Simulation summary

compound; system; theory; remark; binding energy per atom against isolated adatoms (positive if bound) [eV]; energy to detach one atom as an isolated adatom [eV]
a 4-atom Pt cluster on bare wurtzite ZnO(10-10); lowest form found, unreacted with the surface; rev-vdW-DF2; "the same calculation in r2SCAN+rVV10 missed its lab check; the intact adatom is only metastable; rests on an intact structure that is metastable against reacting with the surface; the flat form isn't level"; 1.17; 1.58